Formula; Space group; Theory; Result
Sr₅Ga₂P₆; Pbam; r2SCAN+rVV10; "electron DOS mass mde 0.87 mₑ; conduction band effective density of states Nc at room temperature 2e+19 cm^-3; energy separation between the two lowest conduction bands 0.00 eV; effective mass of a hole (m*h) 0.68 mₑ; valence band DOS mass 2.4 mₑ; effective valence band density of states (300 K) 9.2e+19 cm^-3"
CsAg₂Br₂Cl; Cmcm; r2SCAN+rVV10; "electron DOS mass mde 0.38 mₑ; conduction band effective density of states Nc at room temperature 5.9e+18 cm^-3; energy separation between the two lowest conduction bands 1.78 eV; effective mass of a hole (m*h) 4.5 mₑ; valence band DOS mass 6.3 mₑ; effective valence band density of states (300 K) 4e+20 cm^-3"
Na₂Pd₃O₄; Immm; r²SCAN; "electron DOS mass mde 4.9 mₑ; conduction band effective density of states Nc at room temperature 2.7e+20 cm^-3; energy separation between the two lowest conduction bands 0.72 eV; effective mass of a hole (m*h) 0.84 mₑ; valence band DOS mass 2.7 mₑ; effective valence band density of states (300 K) 1.1e+20 cm^-3"
CaY₂SnO₆; R3̄; r²SCAN; "electron DOS mass mde 0.45 mₑ; conduction band effective density of states Nc at room temperature 7.7e+18 cm^-3; energy separation between the two lowest conduction bands 1.04 eV; effective mass of a hole (m*h) 2.1 mₑ; valence band DOS mass 4.5 mₑ; effective valence band density of states (300 K) 2.4e+20 cm^-3"
LiTaSiO5; P21/c; r²SCAN; "electron DOS mass mde 3.4 mₑ; conduction band effective density of states Nc at room temperature 1.6e+20 cm^-3; energy separation between the two lowest conduction bands 0.00 eV; effective mass of a hole (m*h) 3.1 mₑ; valence band DOS mass 7.0 mₑ; effective valence band density of states (300 K) 4.6e+20 cm^-3"
LiBaInO₃; P2₁/m; r²SCAN; "electron DOS mass mde 0.39 mₑ; conduction band effective density of states Nc at room temperature 6.2e+18 cm^-3; energy separation between the two lowest conduction bands 0.83 eV; effective mass of a hole (m*h) 3.5 mₑ; valence band DOS mass 11 mₑ; effective valence band density of states (300 K) 8.9e+20 cm^-3"
HgIr₂S₄; Fd3̄m; r²SCAN; "electron DOS mass mde 1.5 mₑ; conduction band effective density of states Nc at room temperature 4.4e+19 cm^-3; energy separation between the two lowest conduction bands 0.04 eV; effective mass of a hole (m*h) 1.6 mₑ; valence band DOS mass 7.5 mₑ; effective valence band density of states (300 K) 5.1e+20 cm^-3"
Sr₄FeMoO₈; C2/m; r2SCAN+U; "electron DOS mass mde 2.9 mₑ; conduction band effective density of states Nc at room temperature 1.2e+20 cm^-3; energy separation to the next conduction band of the same spin 0.44 eV; effective mass of a hole (m*h) 7.1 mₑ; valence band DOS mass 6.8 mₑ; effective valence band density of states (300 K) 4.5e+20 cm^-3"
LiPaCS; R3̄m; r²SCAN; "electron DOS mass mde 1.6 mₑ; conduction band effective density of states Nc at room temperature 5.1e+19 cm^-3; energy separation between the two lowest conduction bands 0.62 eV; effective mass of a hole (m*h) 1.2 mₑ; valence band DOS mass 3.7 mₑ; effective valence band density of states (300 K) 1.8e+20 cm^-3"
Rb₂Ag₂SrCl₆; C2/m; r2SCAN+rVV10; "electron DOS mass mde 0.48 mₑ; conduction band effective density of states Nc at room temperature 8.4e+18 cm^-3; energy separation between the two lowest conduction bands 1.65 eV; effective mass of a hole (m*h) 2.5 mₑ; valence band DOS mass 3.0 mₑ; effective valence band density of states (300 K) 1.3e+20 cm^-3"
Na2YVF8; Cmmm; r2SCAN+U; "electron DOS mass mde 27 mₑ; conduction band effective density of states Nc at room temperature 3.5e+21 cm^-3; energy separation to the next conduction band of the same spin 1.94 eV; energy of the opposite-spin conduction band minimum above the CBM 1.27 eV; valence band DOS mass 14 mₑ; effective valence band density of states (300 K) 1.3e+21 cm^-3"
LiFePtO4; Imma; r2SCAN+U; "electron DOS mass mde 4.0 mₑ; conduction band effective density of states Nc at room temperature 2e+20 cm^-3; energy separation to the next conduction band of the same spin 0.00 eV; effective mass of a hole (m*h) 1.8 mₑ; valence band DOS mass 2.6 mₑ; effective valence band density of states (300 K) 1.1e+20 cm^-3"
K₂PuHfO₆; Fm3̄m; r²SCAN; "electron DOS mass mde 15 mₑ; conduction band effective density of states Nc at room temperature 1.5e+21 cm^-3; energy separation to the next conduction band of the same spin 0.00 eV; effective mass of a hole (m*h) 2.5 mₑ; valence band DOS mass 3.2 mₑ; effective valence band density of states (300 K) 1.4e+20 cm^-3"
RbP₄N₇; Pnma; r²SCAN; "electron DOS mass mde 1.5 mₑ; conduction band effective density of states Nc at room temperature 4.7e+19 cm^-3; energy separation between the two lowest conduction bands 0.08 eV; effective mass of a hole (m*h) 2.1 mₑ; valence band DOS mass 5.0 mₑ; effective valence band density of states (300 K) 2.8e+20 cm^-3"
Pb₃Zr₂TiO₉; Cm; r²SCAN; "electron DOS mass mde 3.6 mₑ; conduction band effective density of states Nc at room temperature 1.7e+20 cm^-3; energy separation between the two lowest conduction bands 0.09 eV; effective mass of a hole (m*h) 0.70 mₑ; valence band DOS mass 1.3 mₑ; effective valence band density of states (300 K) 3.5e+19 cm^-3"
C₁₈H₂₀CuN₆O₁₄; P1̄; r2SCAN+rVV10; "electron DOS mass mde 4.5 mₑ; conduction band effective density of states Nc at room temperature 2.4e+20 cm^-3; energy separation to the next conduction band of the same spin 0.04 eV; energy of the opposite-spin conduction band minimum above the CBM 0.03 eV; valence band DOS mass 14 mₑ; effective valence band density of states (300 K) 1.3e+21 cm^-3"
PbClF (lead chloride fluoride); Pnma; r²SCAN; "electron DOS mass mde 1.4 mₑ; conduction band effective density of states Nc at room temperature 4.4e+19 cm^-3; energy separation between the two lowest conduction bands 0.00 eV; effective mass of a hole (m*h) 1.3 mₑ; valence band DOS mass 2.0 mₑ; effective valence band density of states (300 K) 7.3e+19 cm^-3"
Cd4B6O13; I-43m; r²SCAN; "electron DOS mass mde 0.56 mₑ; conduction band effective density of states Nc at room temperature 1.1e+19 cm^-3; energy separation between the two lowest conduction bands 3.78 eV; effective mass of a hole (m*h) 7.5 mₑ; valence band DOS mass 22 mₑ; effective valence band density of states (300 K) 2.5e+21 cm^-3"
Li₂MgSnCl₆; R3; r²SCAN; "electron DOS mass mde 1.3 mₑ; conduction band effective density of states Nc at room temperature 3.7e+19 cm^-3; energy separation between the two lowest conduction bands 0.62 eV; effective mass of a hole (m*h) 5.2 mₑ; valence band DOS mass 9.9 mₑ; effective valence band density of states (300 K) 7.8e+20 cm^-3"
ordered Ba₂FeW₀.₅Mo₀.₅O₆; C2; r2SCAN+U; "electron DOS mass mde 2.4 mₑ; conduction band effective density of states Nc at room temperature 9.1e+19 cm^-3; energy separation to the next conduction band of the same spin 0.03 eV; effective mass of a hole (m*h) 18 mₑ; valence band DOS mass 21 mₑ; effective valence band density of states (300 K) 2.5e+21 cm^-3"
Ca₆ZrO₈; Fm3̄m; r²SCAN; "electron DOS mass mde 1.7 mₑ; conduction band effective density of states Nc at room temperature 5.8e+19 cm^-3; energy separation between the two lowest conduction bands 0.00 eV; effective mass of a hole (m*h) 4.1 mₑ; valence band DOS mass 12 mₑ; effective valence band density of states (300 K) 9.9e+20 cm^-3"
NaNpN₂; C2/m; r²SCAN; "electron DOS mass mde 15 mₑ; conduction band effective density of states Nc at room temperature 1.5e+21 cm^-3; energy separation to the next conduction band of the same spin 0.24 eV; effective mass of a hole (m*h) 18 mₑ; valence band DOS mass 18 mₑ; effective valence band density of states (300 K) 1.9e+21 cm^-3"
Th(AsO₄)F; C2/m; r²SCAN; "electron DOS mass mde 1.3 mₑ; conduction band effective density of states Nc at room temperature 3.5e+19 cm^-3; energy separation between the two lowest conduction bands 0.64 eV; effective mass of a hole (m*h) 3.6 mₑ; valence band DOS mass 4.3 mₑ; effective valence band density of states (300 K) 2.2e+20 cm^-3"
NaLi₂NpCl₆; R3; r²SCAN; "electron DOS mass mde 26 mₑ; conduction band effective density of states Nc at room temperature 3.4e+21 cm^-3; energy separation to the next conduction band of the same spin 0.07 eV; energy of the opposite-spin conduction band minimum above the CBM 0.79 eV; valence band DOS mass 25 mₑ; effective valence band density of states (300 K) 3.1e+21 cm^-3"
Ba₃H₅Br; Cmcm; r²SCAN; "electron DOS mass mde 0.99 mₑ; conduction band effective density of states Nc at room temperature 2.5e+19 cm^-3; energy separation between the two lowest conduction bands 0.19 eV; effective mass of a hole (m*h) 1.1 mₑ; valence band DOS mass 1.3 mₑ; effective valence band density of states (300 K) 3.9e+19 cm^-3"
ErCuS₂; Pnma; r²SCAN; "electron DOS mass mde 2.0 mₑ; conduction band effective density of states Nc at room temperature 6.8e+19 cm^-3; energy separation between the two lowest conduction bands 0.00 eV; effective mass of a hole (m*h) 1.1 mₑ; valence band DOS mass 1.1 mₑ; effective valence band density of states (300 K) 3e+19 cm^-3"
NaCu₂ZrCl₈; P1̄; r2SCAN+rVV10; "electron DOS mass mde 2.7 mₑ; conduction band effective density of states Nc at room temperature 1.1e+20 cm^-3; energy separation to the next conduction band of the same spin 2.04 eV; energy of the opposite-spin conduction band minimum above the CBM 2.01 eV; effective mass of a hole (m*h) 7.8 mₑ; valence band DOS mass 4.4 mₑ"
In₃ZrCl₇; Cm; r2SCAN+rVV10; "electron DOS mass mde 5.2 mₑ; conduction band effective density of states Nc at room temperature 3e+20 cm^-3; energy separation between the two lowest conduction bands 0.01 eV; effective mass of a hole (m*h) 0.65 mₑ; valence band DOS mass 0.76 mₑ; effective valence band density of states (300 K) 1.7e+19 cm^-3"
C₁₀H₁₀N₂O₂; P2₁/c; r2SCAN+rVV10; "electron DOS mass mde 11 mₑ; conduction band effective density of states Nc at room temperature 9.3e+20 cm^-3; energy separation between the two lowest conduction bands 0.00 eV; effective mass of a hole (m*h) 32 mₑ; valence band DOS mass 22 mₑ; effective valence band density of states (300 K) 2.6e+21 cm^-3"
Ba7Sc7F34; C2/m; r²SCAN; "electron DOS mass mde 11 mₑ; conduction band effective density of states Nc at room temperature 8.6e+20 cm^-3; energy separation to the next conduction band of the same spin 0.01 eV; energy of the opposite-spin conduction band minimum above the CBM 0.10 eV; effective mass of a hole (m*h) 45 mₑ; valence band DOS mass 9.7 mₑ"
RbMnBr₃ (rubidium manganese tribromide); P6₃/mmc; r2SCAN+U+rVV10; "electron DOS mass mde 2.8 mₑ; conduction band effective density of states Nc at room temperature 1.2e+20 cm^-3; energy separation to the next conduction band of the same spin 0.00 eV; effective mass of a hole (m*h) 2.5 mₑ; valence band DOS mass 5.2 mₑ; effective valence band density of states (300 K) 2.9e+20 cm^-3"
K₃ZnB₅O₁₀; P2₁/c; r²SCAN; "electron DOS mass mde 0.57 mₑ; conduction band effective density of states Nc at room temperature 1.1e+19 cm^-3; energy separation between the two lowest conduction bands 0.16 eV; effective mass of a hole (m*h) 13 mₑ; valence band DOS mass 12 mₑ; effective valence band density of states (300 K) 1e+21 cm^-3"